DFT results

compound	case	method	remark	Ga 1s BE shift (initial state only) vs. mean Ga BE of the defect-free film [eV]	Ga 1s BE shift (initial state only, same atom, defective minus pristine) [eV]
amorphous-phase Ga2O3	Ga atom (bonded to 5 O; to 4 O without the defect; 2.39 Å from the defect) at interstitial H (charge -1; as a hydroxyl; nearest metals Ga at 2.4 Å, Ga at 2.5 Å, Ga at 2.8 Å, Ga at 3.0 Å and Ga at 3.0 Å)	r2SCAN	not checked against measurements; a learned potential made the glass; metals trap two of the electrons; includes a lasting rearrangement of the glass; without the cell's charged background, about 0.2 eV higher per unit of positive charge; with the core hole its sign may differ	-0.24	-0.41
amorphous Ga-Zn oxide (Ga:Zn = 5:1)	Ga atom (bonded to 6 O; to 5 O without the defect; 2.47 Å from the defect) at interstitial H (charge -1; as a hydroxyl; nearest metals Ga at 2.4 Å, Ga at 2.5 Å, Ga at 2.8 Å, Ga at 3.0 Å and Ga at 3.2 Å)	r2SCAN	not checked against measurements; a learned potential made the glass; metals trap two of the electrons; includes a lasting rearrangement of the glass; without the cell's charged background, about 0.2 eV higher per unit of positive charge; with the core hole its sign may differ	-0.23	-0.09
amorphous 2:3:1 indium-gallium-zinc oxide	Ga atom (bonded to 5 O; 3.67 Å from the defect) at an O vacancy (charge +2; the missing O was bonded to 1 In, 2 Ga and 1 Zn; nearest metals Zn at 2.2 Å, Ga at 2.3 Å, Ga at 2.3 Å, In at 2.5 Å and Ga at 3.3 Å)	r2SCAN	not checked against measurements; a learned potential made the glass; includes a lasting rearrangement of the glass; without the cell's charged background, about 0.2 eV higher per unit of positive charge; with the core hole its sign may differ	-0.07	0.25
amorphous In-Ga mixed oxide with a molar In-to-Ga ratio of 1:5	Ga atom (bonded to 4 O; 2.55 Å from the defect) at interstitial H (charge +1; as a hydroxyl; nearest metals Ga at 2.3 Å, Ga at 2.5 Å, Ga at 2.6 Å, Ga at 2.7 Å and Ga at 2.9 Å)	r2SCAN	not checked against measurements; a learned potential made the glass; without the cell's charged background, about 0.2 eV higher per unit of positive charge; with the core hole its sign may differ	-0.20	0.10
amorphous Ga-Zn mixed oxide with a molar Ga-to-Zn ratio of 2:1	Ga atom (bonded to 4 O; 3.47 Å from the defect) at an O vacancy holding one H (charge +1; as H on metal; the missing O was bonded to 3 Ga; nearest metals Ga at 1.6 Å, Ga at 2.7 Å, Ga at 3.2 Å, Ga at 3.4 Å and Zn at 3.4 Å)	r2SCAN	not checked against measurements; a learned potential made the glass; without the cell's charged background, about 0.2 eV higher per unit of positive charge; with the core hole its sign may differ	0.16	0.07
amorphous 1:4:1 indium-gallium-zinc oxide	Ga atom (neighbours O at 1.83, 1.89 and 1.94 Å; H at 1.52 Å; nearest metal Ga at 3.11 Å; 1.52 Å from the defect) at an O vacancy holding one H (charge -1; as H on metal; the missing O was bonded to 1 In and 2 Ga; nearest metals In at 1.7 Å, Ga at 1.9 Å, Ga at 1.9 Å, Ga at 3.2 Å and Ga at 3.6 Å)	r2SCAN	not checked against measurements; a learned potential made the glass; metals trap two of the electrons, and in HSE06 such forms are almost never as stable as charge +1; without the cell's charged background, about 0.2 eV higher per unit of positive charge; with the core hole its sign may differ	-0.13	-0.07
amorphous Ga-Zn mixed oxide with a molar Ga-to-Zn ratio of 1:1	Ga atom (bonded to 4 O; to 5 O without the defect; 2.21 Å from the defect) at an O vacancy (charge 0; the missing O was bonded to 1 Ga and 3 Zn; nearest metals Zn at 1.4 Å, Zn at 1.8 Å, Zn at 2.1 Å, Ga at 2.2 Å and Ga at 3.5 Å)	r2SCAN	not checked against measurements; a learned potential made the glass; with the core hole its sign may differ	0.26	0.72
amorphous 1:3:2 indium-gallium-zinc oxide	Ga atom (bonded to 4 O; 3.60 Å from the defect) at an O vacancy holding one H (charge -1; as H on metal; the missing O was bonded to 2 Ga and 1 Zn; nearest metals Ga at 1.6 Å, Zn at 1.7 Å, Ga at 1.9 Å, Ga at 2.9 Å and Zn at 3.4 Å)	r2SCAN	not checked against measurements; a learned potential made the glass; it may ionize in a larger cell; metals trap two of the electrons, and in HSE06 such forms are almost never as stable as charge +1; without the cell's charged background, about 0.2 eV higher per unit of positive charge; with the core hole its sign may differ	-0.02	-0.15
amorphous In-Ga oxide (In:Ga = 1:2)	Ga atom (bonded to 4 O; 2.50 Å from the defect) at interstitial H (charge -1; as a hydroxyl; nearest metals Ga at 2.4 Å, Ga at 2.4 Å, Ga at 2.5 Å, In at 2.6 Å and Ga at 3.1 Å)	r2SCAN	not checked against measurements; a learned potential made the glass; metals trap two of the electrons, and in HSE06 such forms are almost never as stable as charge +1; includes a lasting rearrangement of the glass; without the cell's charged background, about 0.2 eV higher per unit of positive charge; with the core hole its sign may differ	0.04	0.20
amorphous In-Ga-Zn oxide (In:Ga:Zn = 1:2:1)	Ga atom (bonded to 4 O; 3.00 Å from the defect) at an O vacancy holding two H (charge 0; as two H on metals; the missing O was bonded to 2 Ga and 1 Zn; nearest metals Ga at 1.7 Å, Zn at 2.6 Å, Ga at 2.6 Å, Ga at 3.1 Å and Ga at 3.1 Å)	r2SCAN	not checked against measurements; a learned potential made the glass; includes a lasting rearrangement of the glass; with the core hole its sign may differ	-0.11	0.08
amorphous In-Ga mixed oxide with a molar In-to-Ga ratio of 2:1	Ga atom (neighbours O at 1.81, 1.82 and 1.85 Å; H at 1.65 Å; nearest metal In at 3.21 Å; 1.65 Å from the defect) at an O vacancy holding one H (charge +1; as H on metal; the missing O was bonded to 2 In and 1 Ga; nearest metals Ga at 1.9 Å, In at 2.1 Å, In at 2.7 Å, In at 3.3 Å and In at 3.5 Å)	r2SCAN	not checked against measurements; a learned potential made the glass; without the cell's charged background, about 0.2 eV higher per unit of positive charge; with the core hole its sign may differ	0.21	0.57
a-InGaZnO4 (cooling rate 3 K/ps)	Ga atom (bonded to 4 O; 3.81 Å from the defect) at an O vacancy (charge +2; the missing O was bonded to 1 In and 1 Ga; nearest metals In at 2.3 Å, Zn at 2.9 Å, Ga at 3.1 Å, In at 3.2 Å and In at 3.3 Å)	r2SCAN	not checked against measurements; a learned potential made the glass; includes a lasting rearrangement of the glass; without the cell's charged background, about 0.2 eV higher per unit of positive charge; with the core hole its sign may differ	0.15	0.21